r2SCAN+rVV10 predicts that a Zn_Pd center (next to 2 Au and 10 Pd) in Pd-Au compound Pd7Au (Fm-3m) (1/28 substitution) has a substitution energy E_sub of -1.5 eV.
DFT-LDA gives an As_Mg center in magnesium peroxide (Pa-3) (1/16 substitution) (remark: doubtful: it includes the strain energy of another functional's geometry) a substitution energy E_sub of 6.4 eV.
HSE06 hybrid DFT gives an Ir_Pt center in Y-Pt-Al compound Y4PtAl3 (Pmm2) (1/4 substitution) a substitution energy E_sub of 0.8 eV.
r2SCAN+rVV10 gives a Ni_Si center in monoclinic strontium orthosilicate (1/4 substitution) a substitution energy E_sub of 8.6 eV.
r2SCAN meta-GGA gives As substituting for P in LaPd4P2 (P42/mnm) (1 in 8) a substitution energy E_sub of 0.3 eV.
DFT-LDA gives Ti substituting for V in VTe2H (R3m) (1 in 13) (remark: doubtful: it includes the strain energy of another functional's geometry) a substitution energy E_sub of -0.8 eV.
DFT (PBEsol) predicts that a Ge_Al center (site 4 of 4) in Ca-Mg-Al compound CaMg3Al8 (P3m1) (1/24 substitution) has a substitution energy E_sub of -0.1 eV.
r2SCAN meta-GGA predicts that a Na_Ta center in Heusler TaCo2Al (1/8 substitution) has a substitution energy E_sub of 3.5 eV.
rVV10 gives Sb substituting for Te in ZrNbSe2Te2 (P2/m) (1 in 8) a substitution energy E_sub of 1.0 eV.
r2SCAN-L gives a Bi_Sb center in Ga5AlAs5Sb (Cm) (1/4 substitution) (remark: doubtful: it includes the strain energy of another functional's geometry) a substitution energy E_sub of 0.7 eV.
BEEF-vdW predicts that a Ni_Fe center in ScCoFeGe2 (scandium cobalt iron germanide) (I-4m2) (1/5 substitution) (remark: doubtful: it includes the strain energy of another functional's geometry) has a substitution energy E_sub of -0.6 eV.
HSE06 hybrid DFT predicts that an Al_Zn center (next to 6 Ag and 2 Au) in Au-Ag-Zn compound AuAg5Zn6 (Cmmm) (1/18 substitution) has a substitution energy E_sub of -0.1 eV.